- rutile SnO2, Ga–Nb complex (Ga_Sn–Nb_Sn), charge +1, spin 1/2, about Cs symmetry, nucleus: Sn with 6 O at 2.02 to 2.21 Å, 2.21 Å from the atom with the most spin, mean of 2 alike: PBEsol on HSE06 geometries spin density integrated over the atom's Voronoi cell -0.005 electrons
- anatase TiO2 (I41/amd), Y on Ti's site next to interstitial H, charge +1, spin 1/2, about Cs symmetry, nucleus: O with 3 Ti at 1.92 to 2.00 Å, 2.67 Å from the atom with the most spin, mean of 2 alike: r²SCAN on HSE06 geometries (remark: a lower, rearranged state exists) spin density integrated over the atom's Voronoi cell 0.046 electrons
- C (Fd-3m), O on C's site next to Sn on C's site, charge +1, spin 1/2, about Cs symmetry, nucleus: C with 4 C at 1.53 to 1.55 Å, 2.32 Å from the atom with the most spin, mean of 2 alike: r²SCAN on HSE06 geometries spin density integrated over the atom's Voronoi cell 0.044 electrons
- monoclinic HfO2, Sr dopant on a Hf site (Sr_Hf), charge -1, spin 1/2, about C1 symmetry, nucleus: Hf with 7 O at 2.04 to 2.23 Å, 6.77 Å from the atom with the most spin: DD-PBE0 on HSE06 geometries (remark: this charge is never the stable one) spin density integrated over the atom's Voronoi cell 0.000 electrons
- AlN, W dopant on an Al site (W_Al), charge +2, spin 1/2, about Cs symmetry, nucleus: W with 4 N at 1.90 to 1.96 Å, part of the defect and with the most spin: PBEsol on HSE06 geometries spin density integrated over the atom's Voronoi cell 0.644 electrons
- 3C-SiC, W dopant on a Si site (W_Si), 3C polytype, charge +1, spin 1/2, about D2d symmetry, nucleus: W with 4 C at 1.99 Å, part of the defect and with the most spin: r²SCAN on HSE06 geometries spin density integrated over the atom's Voronoi cell 0.689 electrons
- InP, P-on-In antisite (P_In), charge +1, spin 1/2, about C3v symmetry, nucleus: In with 4 P at 2.56 to 2.57 Å, 10.51 Å from the atom with the most spin, mean of 3 alike: r²SCAN on HSE06 geometries (remark: its structure isn't quite that of the measured centre) spin density integrated over the atom's Voronoi cell 0.003 electrons
- tetragonal SrTiO3 (I4/mcm), Pd on Ti's site, charge -2, spin 1, about Ci symmetry, nucleus: Ti with 6 O at 1.80 to 2.02 Å, 3.89 Å from the atom with the most spin, mean of 2 alike: DD-PBE0 on HSE06 geometries (remark: some of the distortion may be the host's own) spin density integrated over the atom's Voronoi cell 0.028 electrons
- hexagonal La2O3, N–vacancy complex (N_O–Va_O), charge 0, spin 1/2, on the O site with 6 La at a mean 2.73 Å and the O site with 4 La at a mean 2.39 Å, about Cs symmetry, nucleus: La with 6 O at 2.30 to 2.71 Å, 3.91 Å from the atom with the most spin, mean of 2 alike: PBEsol on HSE06 geometries spin density integrated over the atom's Voronoi cell 0.129 electrons
- monoclinic ZrO2 (P21/c, no. 14), vanadium dopant on a Zr site, charge 0, spin 1/2, about C1 symmetry, nucleus: V with 6 O at 1.76 to 2.35 Å, part of the defect and with the most spin: DD-PBE0 on HSE06 geometries spin density integrated over the atom's Voronoi cell 0.998 electrons
- zircon-type ZrSiO4, P–P complex (P_Si–P_Si), charge +1, spin 1/2, about Cs symmetry, nucleus: P with 4 O at 1.52 to 1.55 Å, part of the defect, 3.7 Å from the atom with the most spin: hybrid DFT (HSE06) (remark: this charge is never the stable one) spin density integrated over the atom's Voronoi cell 0.008 electrons, integrated p spin density inside the atomic PAW sphere 0.004 electrons, integrated d spin density inside the atomic PAW sphere 0.003 electrons
- GaN, Mn–vacancy complex (Mn_Ga–Va_N), charge +1, spin 2, about Cs symmetry, nucleus: Mn with 3 N at 1.92 to 1.93 Å, part of the defect and with the most spin: hybrid DFT (HSE06) spin density integrated over the atom's Voronoi cell 3.880 electrons, PAW-sphere s spin population of the atom 0.041 electrons, integrated p spin density inside the atomic PAW sphere 0.042 electrons, integrated d spin density inside the atomic PAW sphere 3.669 electrons